Calculated properties

Calculations on gaseous HfO2 (name: hafnium dioxide) with PBE0-D3(BJ)//ωB97X-D3(BJ) (remark: not checked against measurements) yield a vertical ionization energy of 9.01 eV, a vertical electron affinity of 2.09 eV, an adiabatic electron affinity of 2.10 eV and an anion vertical detachment energy of 2.24 eV. Calculations on gaseous AlF2I (name: difluoroiodoaluminium) with r2SCAN-D4//ωB97X-D3(BJ) (remark: this method's mean absolute error is over its lab check's limit) yield a vertical ionization energy of 10.54 eV. Calculations on gaseous GeOCl2 (name: dichlorooxogermanium) with ωB97M-V//ωB97X-D3(BJ) yield a vertical ionization energy of 10.81 eV. With PBE0-D3(BJ)//ωB97X-D3(BJ), we obtain for gaseous ZrHF3 (name: trifluorohydridozirconium) (remark: not checked against measurements) a vertical ionization energy of 11.57 eV, an adiabatic ionization energy of 10.60 eV, an adiabatic electron affinity of 0.54 eV and an anion vertical detachment energy of 1.51 eV.